Simulation summary

B2GP-PLYP-D3(BJ)//ωB97X-D3(BJ) gives the gas-phase ion-pair formation e⁻ + SiCl2(OEt) → SiCl2⁻ + OEt⁺ (rearranged) + e⁻ (remark: not checked against measurements) a thermochemical threshold at 0 K of 8.23 eV. r2SCAN-D4//ωB97X-D3(BJ) gives the gas-phase dissociative ionization e⁻ + GeMe3(NHMe) → GeMe3 + NHMe⁺ (rearranged) + 2 e⁻ (remark: not checked against measurements) a thermochemical threshold at 0 K of 9.40 eV. r2SCAN-D4//ωB97X-D3(BJ) gives the loss of F⁻ from IrOF4 on gas-phase electron attachment to leave neutral IrOF3 (remark: not checked against measurements) a thermochemical threshold at 0 K of -0.38 eV. B2GP-PLYP-D3(BJ)//ωB97X-D3(BJ) predicts that the dipolar dissociation (DD) channel e⁻ + GaCl2(OH) → Cl⁻ + [GaCl(OH)]⁺ + e⁻ (gas phase) (remark: not checked against measurements) has a thermochemical threshold at 0 K of 8.60 eV. ωB97M-V//ωB97X-D3(BJ) gives the gas-phase ion-pair formation e⁻ + SiMeBr3 → SiMeBr2⁺ + Br⁻ + e⁻ (remark: not checked against measurements) a thermochemical threshold at 0 K of 7.77 eV. B2GP-PLYP-D3(BJ)//ωB97X-D3(BJ) predicts that dissociative electron ionisation of isolated Al(OSiH3) (products: Al⁺, SiH3O, 2 e⁻) (remark: not checked against measurements) has a thermochemical threshold at 0 K of 11.87 eV. PBE0-D3(BJ)//ωB97X-D3(BJ) predicts that the gas-phase ion-pair formation e⁻ + PF3 → PF2⁺ + F⁻ + e⁻ (remark: not checked against measurements) has a thermochemical threshold at 0 K of 11.23 eV. ωB97M-V//ωB97X-D3(BJ) gives the dipolar dissociation (DD) channel e⁻ + Ru(NH2)2 → [NH2]⁻ + [Ru(NH2)]⁺ + e⁻ (gas phase) (remark: not checked against measurements; a ground state's spin is unsure) a thermochemical threshold at 0 K of 9.72 eV. ωB97M-V//ωB97X-D3(BJ) predicts that the reaction FeBr(CO)3(g) + e⁻ → FeBr(CO)2(g) + CO⁺(g) + 2e⁻ (remark: not checked against measurements; a ground state's spin is unsure) has a thermochemical threshold at 0 K of 14.75 eV. r2SCAN-D4//ωB97X-D3(BJ) gives the gas-phase dissociative ionization e⁻ + RuCpH(CO)2 → RuH(CO)2 + Cp⁺ + 2 e⁻ (remark: not checked against measurements) a thermochemical threshold at 0 K of 12.68 eV. ωB97M-V//ωB97X-D3(BJ) predicts that the reaction Mo(C4H6)(CO)4(g) + e⁻ → Mo(C4H6)(CO)3(g) + CO⁺(g) + 2e⁻ (ligand: butadiene) (remark: not checked against measurements) has a thermochemical threshold at 0 K of 15.48 eV. PBE0-D3(BJ)//ωB97X-D3(BJ) predicts that the dipolar dissociation (DD) channel e⁻ + MoOF → F⁻ + [MoO]⁺ + e⁻ (gas phase) (remark: not checked against measurements; a ground state's spin is unsure) has a thermochemical threshold at 0 K of 10.26 eV. r2SCAN-D4//ωB97X-D3(BJ) gives the reaction Co(CO)(NO)(PF3)(g) + e⁻ → Co(NO)(PF3)(g) + CO⁺(g) + 2e⁻ (remark: not checked against measurements) a thermochemical threshold at 0 K of 15.88 eV. CCSD(T)//ωB97X-D3(BJ) gives the gas-phase electron-impact dissociative ionization B(NH2) + e⁻ → NH2⁺ + B + 2e⁻ (remark: not checked against measurements) a thermochemical threshold at 0 K of 16.63 eV. B2GP-PLYP-D3(BJ)//ωB97X-D3(BJ) gives the gas-phase ion-pair formation e⁻ + AlMe(Me-amd) → AlMe⁺ + Me-amd⁻ + e⁻ (Me-amd: N,N'-dimethylacetamidinato) (remark: not checked against measurements) a thermochemical threshold at 0 K of 9.41 eV. r2SCAN-D4//ωB97X-D3(BJ) predicts that the gas-phase DI channel e⁻ + SiCl3(OH) → 2e⁻ + SiCl2(OH)⁺ + Cl (remark: not checked against measurements) has a thermochemical threshold at 0 K of 12.29 eV. PBE0-D3(BJ)//ωB97X-D3(BJ) gives the process C5F12(g) + e⁻ → CF3CF2CF2CF2CF2(g) + F⁺(g) + 2e⁻ (parent molecule: perfluoropentane) a thermochemical threshold at 0 K of 22.54 eV. B2GP-PLYP-D3(BJ)//ωB97X-D3(BJ) predicts that the gas-phase DEA reaction GeClBr2 + e⁻ → GeClBr⁻ + Br (remark: not checked against measurements) has a thermochemical threshold at 0 K of -0.06 eV. PBE0-D3(BJ)//ωB97X-D3(BJ) predicts that the gas-phase dissociative electron attachment e⁻ + SeCl(NEtMe) → Se(NEtMe)⁻ + Cl (remark: not checked against measurements) has a thermochemical threshold at 0 K of 1.23 eV. r2SCAN-D4//ωB97X-D3(BJ) predicts that the gas-phase dissociative electron attachment e⁻ + MoO2(NEtMe) → MoO(NEtMe)⁻ + O (remark: not checked against measurements) has a thermochemical threshold at 0 K of 6.21 eV. ωB97M-V//ωB97X-D3(BJ) gives the gas-phase DEA reaction IrO2F2 + e⁻ → IrO2F⁻ + F (remark: not checked against measurements) a thermochemical threshold at 0 K of -0.65 eV. CCSD(T)//ωB97X-D3(BJ) predicts that the loss of Cl⁻ from AsCl2(NCO) on gas-phase electron attachment to leave neutral AsCl(NCO) (remark: not checked against measurements) has a thermochemical threshold at 0 K of -0.36 eV. B2GP-PLYP-D3(BJ)//ωB97X-D3(BJ) predicts that the gas-phase dissociative electron attachment e⁻ + Hacnac → CH3NHC(CH2)CHC(O)CH3 + H⁻ (parent molecule: 4-methylamino-3-penten-2-one) (remark: not checked against measurements) has a thermochemical threshold at 0 K of 3.34 eV. ωB97M-V//ωB97X-D3(BJ) predicts that the dipolar dissociation (DD) channel e⁻ + SeOBr2 → O⁻ + [SeBr2]⁺ + e⁻ (gas phase) (remark: not checked against measurements) has a thermochemical threshold at 0 K of 10.87 eV.